Calculated properties

* Cd6Zn2S3Se5 (R3m): DFT-PBEsol (remark: doubtful) electronic DOS in a window of about ±0.4 eV centered on the Fermi energy 0.164 states/eV per atom